First-principles data

Within LAK, Sn5Si3 (space group P3m1) (-1.5% biaxial strain in the (0001) plane) is found to have a mean density of states in a window of roughly ±0.2 eV centred on E$_F$ of 0.130 states/eV per atom.
Hf$_2$VCN$_2$ (space group Imm2) was studied in PBEsol (remark: not the ground state; doubtful), where its mean density of states in a window of roughly ±0.2 eV centred on E$_F$ equals 0.476 states/eV per atom.
Within rev-vdW-DF2, the tin silicide SnSi$_2$ (space group I4/mmm) is found to have a mean density of states in a window of roughly ±0.2 eV centred on E$_F$ of 0.469 states/eV per atom and an avg. Fermi velocity v$_F$ of 11.70 10⁵ m/s.
the titanium bismuth aluminum oxide TiBi$_2$AlO$_6$ (space group R$\bar{3}$) ((0001) in-plane biaxial strain of +2.4%) was studied in r²SCAN, where its mean density of states in a window of roughly ±0.2 eV centred on E$_F$ equals 0.240 states/eV per atom.
Within vdW-DF-C09, Cu$_3$AsSe$_4$ (space group I$\bar{4}$2m) is found to have a mean density of states in a window of roughly ±0.2 eV centred on E$_F$ of 0.412 states/eV per atom.
Within optB86b-vdW, TaTi3Si4 (space group Pmmm) (+4.5% biaxial strain in the (001) plane) is found to have a mean density of states in a window of roughly ±0.2 eV centred on E$_F$ of 0.607 states/eV per atom, a ΔE vs. the undeformed cell of 24.13 meV/atom and a mean in-plane normal stress in the tension-positive convention of 5.920 GPa.
Within rSCAN, Nb$_3$Mn$_3$Al$_2$ intermetallic (space group R3m) is found to have a mean density of states in a window of roughly ±0.2 eV centred on E$_F$ of 0.667 states/eV per atom, a spin polarization near the Fermi level of 16.78 % and a maximum atom-resolved spin moment of 2.929 μ_B.
HfTi3Si4 (space group Pm) (+3% biaxial strain in the (001) plane, other dimensions held) was studied in r²SCAN, where its mean density of states in a window of roughly ±0.2 eV centred on E$_F$ equals 0.294 states/eV per atom, its ΔE vs. the undeformed cell equals 29.54 meV/atom and its mean in-plane normal stress in the tension-positive convention equals 9.954 GPa.
the molybdenum rhenium sulfide MoReS$_4$ (space group Cm) ((100) in-plane biaxial strain of +1%) was studied in optB88-vdW, where its mean density of states in a window of roughly ±0.2 eV centred on E$_F$ equals 0.478 states/eV per atom.
Li$_2$H$_2$PCl (space group Pm) was studied in vdW-DF (remark: doubtful), where its mean density of states in a window of roughly ±0.2 eV centred on E$_F$ equals 0.069 states/eV per atom.
Within LDA, the iron manganese boride FeMnB$_8$ (space group P2/m) is found to have a mean density of states in a window of roughly ±0.2 eV centred on E$_F$ of 0.213 states/eV per atom, a spin polarization near the Fermi level of -5.95 % and a maximum atom-resolved spin moment of 0.479 μ_B.
the calcium carbide CaC$_6$ (space group Pm$\bar{3}$m) (with the lattice vectors of CaB$_6$) was studied in LDA, where its mean density of states in a window of roughly ±0.2 eV centred on E$_F$ equals 0.513 states/eV per atom.
WMoS6 (space group Amm2) (+3% biaxial strain in the (001) plane) was studied in rVV10, where its mean density of states in a window of roughly ±0.2 eV centred on E$_F$ equals 0.281 states/eV per atom, its ΔE vs. the undeformed cell equals 9.200 meV/atom and its mean in-plane normal stress in the tension-positive convention equals 1.851 GPa.
Within PBEsol, AgSn$_3$ intermetallic (space group Pm$\bar{3}$m) (remark: doubtful: the k-mesh, or the interpolation on it, may be too coarse) is found to have a mean density of states in a window of roughly ±0.2 eV centred on E$_F$ of 0.383 states/eV per atom and an avg. Fermi velocity v$_F$ of 8.344 10⁵ m/s.
RuNiCu$_2$ intermetallic (space group P4/mmm) was studied in revPBE, where its mean density of states in a window of roughly ±0.2 eV centred on E$_F$ equals 1.368 states/eV per atom, its avg. Fermi velocity v$_F$ equals 2.135 10⁵ m/s, its spin polarization near the Fermi level equals -46.56 % and its maximum atom-resolved spin moment equals 0.696 μ_B.
Within WC, the cobalt platinum palladium silicide Co$_2$PtPdSi$_2$ (space group P$\bar{4}$m2) (+4.5% uniaxial strain parallel to [001]) is found to have a mean density of states in a window of roughly ±0.2 eV centred on E$_F$ of 0.550 states/eV per atom.
Within PBE, the platinum palladium tin silicide PtPdSnSi (space group Pmc2$_1$) (with the lattice vectors of PtPdGeSi) is found to have a mean density of states in a window of roughly ±0.2 eV centred on E$_F$ of 0.204 states/eV per atom.
Within LDA, rocksalt HgTe is found to have a mean density of states in a window of roughly ±0.2 eV centred on E$_F$ of 0.548 states/eV per atom and an avg. Fermi velocity v$_F$ of 9.061 10⁵ m/s.
VPtSSe$_3$ (space group P3m1) ((0001)-plane biaxial strain: -4.5%, cell clamped out of plane) was studied in PBE+D3(BJ), where its mean density of states in a window of roughly ±0.2 eV centred on E$_F$ equals 0.431 states/eV per atom, its spin polarization near the Fermi level equals 44.55 %, its maximum atom-resolved spin moment equals 1.142 μ_B, its ΔE vs. the undeformed cell equals 47.72 meV/atom and its mean in-plane normal stress in the tension-positive convention equals -9.114 GPa.
Within LAK, NaAs (space group P4/mmm) is found to have a mean density of states in a window of roughly ±0.2 eV centred on E$_F$ of 0.259 states/eV per atom and an avg. Fermi velocity v$_F$ of 12.68 10⁵ m/s.
Zr2TaNb2N5 (space group R3m) (-1.5% biaxial strain in the (0001) plane) was studied in PBE, where its mean density of states in a window of roughly ±0.2 eV centred on E$_F$ equals 0.414 states/eV per atom.
Within WC, NbMoCN (space group R3m) (-3% biaxial strain in the (0001) plane, other dimensions held) is found to have a mean density of states in a window of roughly ±0.2 eV centred on E$_F$ of 0.419 states/eV per atom, an avg. Fermi velocity v$_F$ of 5.507 10⁵ m/s, a ΔE vs. the undeformed cell of 47.25 meV/atom and a mean in-plane normal stress in the tension-positive convention of -23.96 GPa.
Within LDA (VWN), anti-CdI2-type Ag$_2$O ((0001) in-plane biaxial strain of +3%) is found to have a mean density of states in a window of roughly ±0.2 eV centred on E$_F$ of 0.574 states/eV per atom and an avg. Fermi velocity v$_F$ of 4.030 10⁵ m/s.
Within RPBE, Ge$_2$SbGaTe$_5$ (space group P3m1) ((0001)-plane biaxial strain: +2.4%, cell clamped out of plane) (remark: doubtful) is found to have a mean density of states in a window of roughly ±0.2 eV centred on E$_F$ of 0.217 states/eV per atom.
Within PBE, SbNbS$_4$ (space group P$\bar{6}$m2) is found to have a mean density of states in a window of roughly ±0.2 eV centred on E$_F$ of 0.645 states/eV per atom.
Al (space group Fm-3m) (+2% biaxial strain in the (001) plane) was studied in PBEsol+D3(BJ), where its mean density of states in a window of roughly ±0.2 eV centred on E$_F$ equals 0.383 states/eV per atom, its avg. Fermi velocity v$_F$ equals 14.99 10⁵ m/s and its mean in-plane normal stress in the tension-positive convention equals 3.438 GPa.
Within revPBE, Zr$_2$CP (space group P4/mmm) is found to have a mean density of states in a window of roughly ±0.2 eV centred on E$_F$ of 0.321 states/eV per atom and an avg. Fermi velocity v$_F$ of 7.091 10⁵ m/s.
Within r²SCAN, ReSTe (space group P$\bar{6}$m2) is found to have a mean density of states in a window of roughly ±0.2 eV centred on E$_F$ of 0.837 states/eV per atom.
CrNbCSi (space group R3m) was studied in PBE, where its mean density of states in a window of roughly ±0.2 eV centred on E$_F$ equals 0.675 states/eV per atom, its avg. Fermi velocity v$_F$ equals 3.001 10⁵ m/s, its spin polarization near the Fermi level equals 4.51 % and its maximum atom-resolved spin moment equals 1.802 μ_B.
Within rev-vdW-DF2, the hafnium vanadium selenide Hf$_2$VSe$_6$ (space group P$\bar{3}$m1) (remark: doubtful) is found to have a mean density of states in a window of roughly ±0.2 eV centred on E$_F$ of 0.501 states/eV per atom.
PtRhCu$_2$ intermetallic (space group R3m) (with the lattice vectors of PtNiCu$_2$) was studied in optB88-vdW, where its mean density of states in a window of roughly ±0.2 eV centred on E$_F$ equals 1.059 states/eV per atom and its avg. Fermi velocity v$_F$ equals 3.419 10⁵ m/s.
Within r2SCAN+rVV10, the vanadium tungsten molybdenum carbide V$_2$WMo$_2$C$_5$ (space group R$\bar{3}$m) is found to have a mean density of states in a window of roughly ±0.2 eV centred on E$_F$ of 0.460 states/eV per atom.